{"formula": "Ba₂Pt₅Si", "sg": "I4mm", "case": "indium-on-silicon substitution (InSi), 1 of 4 replaced", "xc": "r2SCAN", "lattice constant a [Å]": 5.944, "lattice constant c [Å]": 10.60, "mean distance from the doped site to its 5 nearest neighbours [Å]": 2.720, "change in volume per atom [%]": 2.845}
{"formula": "Zr₂Si", "sg": "I4/mcm", "case": "sodium-on-silicon substitution (NaSi), dopant: Na, 25%", "xc": "PBEsol", "density of states within about 0.4 eV of the Fermi level [states/eV per atom]": 0.768}
{"formula": "Sc₅IrZn₄", "sg": "P4/mmm", "xc": "HSE06", "remark": "doubtful: it includes the strain energy of another functional's geometry", "formation energy [eV/atom]": -0.57}
{"formula": "TiTaNiAu (110)", "sg": "P4mm", "case": "d_slab = 9.0 Å", "xc": "r2SCAN", "density of states within about 0.2 eV of the Fermi level [states/eV per atom]": 0.779}
{"formula": "TiNb₂Cu₁₂", "sg": "I4/m", "xc": "PBEsol", "density of states within about 0.4 eV of the Fermi level [states/eV per atom]": 0.578, "energy of mixing from NbCu4 and TiCu4 in the I4/m structure [meV/atom]": 3.796}
{"formula": "Mg₂HfO₄", "sg": "C2/m", "xc": "LDA", "remark": "doubtful: it includes the strain energy of another functional's geometry", "formation energy [eV/atom]": -3.36}
{"formula": "InSb", "sg": "P42/mnm", "xc": "r2SCAN", "lattice constant a [Å]": 7.999, "lattice constant c [Å]": 4.649, "density [g/cm³]": 5.283, "mean distance to the nearest neighbour [Å]": 2.824, "shortest distance between two atoms [Å]": 2.824, "experiment": "InSb (cubic, F-43m): density = 5.789 g/cm³ (single crystal, 298 K)"}
{"formula": "PtNi₃Al₄", "sg": "I4/mmm", "case": "cadmium-on-aluminum substitution (CdAl), 1 of 16 replaced", "xc": "r²SCAN+SOC", "density of states within about 0.4 eV of the Fermi level [states/eV per atom]": 0.440}